Simulation summary

beta-Si3N4 (space group P63/m), Mg on Si's site, charge -2, no free-carrier scattering, 1e20 defects/cm³, 300 K, relaxation-time approximation
functional: PBEsol (partly with r2SCAN force constants) + T-matrix and Boltzmann transport
remark: the same calculation in r2SCAN missed its lab check on dopants that give free carriers; the defect's scattering is probably a little low; this method makes the pure crystal's conductivity far too high
phonon frequency (below which 50% of the heat is carried): 3.4 THz
phonon mean free path (below which 50% of the heat is carried): 310 nm

diamond cubic silicon, complex formed by substitutional Zn and substitutional Al, charge 0, spin 1/2, about Cs symmetry
functional: PBEsol on HSE06 geometries
remark: the cell is far too small for this state
net spin on all the Al atoms: 0.01 electrons
net spin on all the Si atoms: 0.93 electrons
net spin on all the Zn atoms: 0.06 electrons